## Hf₂Co₂Au [P4/mbm], (1 0 0) surface, film thickness 3.5 Å
r2SCAN results
total magnetic moment per atom: 0.29 Bohr magnetons per atom

## NbAg [Pm3̄m]
WC results
ΔE_mix vs. Im3̄m Nb and Im3̄m Ag: 486.9 meV/atom

## Y₄IrAg₃ [P4/mmm], (1 1 0) surface, film thickness 7.4 Å
r2SCAN results
work function φ: 3.31 eV

## Ba₂Pt₃CuGe₄ [P4̄m2], neutral antisite Cu on the Pt sublattice (4-fold site), 30 atoms/cell
HSE06 results
density of states within about 0.4 eV of the Fermi energy: 0.403 states/eV per atom

## La₅GaAl₂ [I4/mcm]
vdW-DF2 results
density of states within about 0.4 eV of the Fermi energy: 1.137 states/eV per atom

## BaCa3Ir [R-3m]
r2SCAN results
a-axis lattice constant: 8.041 Å
unit-cell parameter c: 9.833 Å

## Ni₉ZnSi₂ [P4/mmm]
optPBE-vdW results
density of states within about 0.4 eV of the Fermi energy: 0.942 states/eV per atom
spin polarisation of the electronic states near the Fermi level: -16.38 %
maximum spin magnetic moment on a single atom: 0.266 μB

## IrCoAl₂ [P4/mmm], (1 1 0) surface, film thickness 4.1 Å
r2SCAN results
surface energy per unit area: 2.29 J m-2

## Zr3AlN2 [P63/mmc], Nb substituting for Zr (6-fold site), 1 in 24
r2SCAN+SOC results
remark: doubtful: it includes the strain energy of another functional's geometry
substitutional energy: 1.64 eV

## Fe₅Co₂Ni₅ [C2/m]
HSE06 results
remark: doubtful: it includes the strain energy of another functional's geometry
enthalpy of formation: -0.12 eV per atom

## Mg2ZnN2 [C2/m], (100) surface, 18.5 Å film
HISS results
calculated band gap: 2.23 eV

## Y₉ZrIn₆ [P1̄], small pair separation
r2SCAN+SOC results
density of states within about 0.4 eV of the Fermi energy: 0.755 states/eV per atom